Calculated properties

Within r²SCAN with independent particles and HSE06's gap, the Mg-Ti-Rh-Sn compound MgTi₂Rh₂Sn₂ (I-42d, tetragonal) is found to have a theoretical maximum solar cell efficiency for a film 30 nm thick of 17.3 %. Within r²SCAN+rVV10 with independent particles and HSE06's gap, mixed-valence perovskite CsAuCl₃ (remark: on HSE06's gap) is found to have a theoretical maximum solar cell efficiency for a film 30 nm thick of 22.4 % and a linear absorption coefficient at a wavelength of 589 nm of 47.70 per μm. half-Heusler TiPtSn (F-43m, cubic) was studied in r²SCAN with independent particles and HSE06's gap, where its theoretical maximum solar cell efficiency for a film 30 nm thick equals 8.6 %.